Formula  Case  Functional  Remark  ΔE‡ from the separately adsorbed reactants [eV]
reaction Ru(chd)(CO)3* + O* → Ru(chd)(CO)2* + CO2* on Ru(0001) precovered with 5.0 O per nm²  1.59 nm² cell, chd: 1,3-cyclohexadiene  optB88-vdW//rev-vdW-DF2  the same calculation in rev-vdW-DF2 missed its lab check on clean surfaces' barriers; the barrier may be too low, as DFT didn't follow the whole path; DFT didn't follow the whole path  1.61
the reaction Ir(CH2CHCH2)(CO)3* + O* → Ir(CH2CHCH2)(CO)2* + CO2* on Ir(111)  -  rev-vdW-DF2  this method missed its lab check; a bond is so stretched that an adsorbate may be little more than its pieces; a ligand is bound by another atom than usual; a lower path, on which other bonds change too, may exist; only an estimate, as no saddle converged; further bonds break past the saddle  1.10
reaction Mo((CH3)3CN)2Cl2* + Zn* → Mo((CH3)3CN)2Cl* + ZnCl* on Mo(110)  -  optB88-vdW//rev-vdW-DF2  the same calculation in rev-vdW-DF2 missed its lab check  0.50
reaction CHCHCHC* + O* → CCHCHC* + OH* on the Rh(111) surface  -  optB88-vdW//rev-vdW-DF2  the same calculation in rev-vdW-DF2 missed its lab check  1.40